Computed values

compound	case	method	remark	net spin within the atom's Voronoi cell [electrons]
4H-carborundum	O_i defect, 4H polytype, charge -1, spin 1/2, about Cs symmetry, nucleus: C with 4 Si at 1.82 to 1.88 Å, 1.88 Å from the atom with the most spin	PBEsol on HSE06 geometries	this charge is never the stable one; probably depends on the cell's size	0.027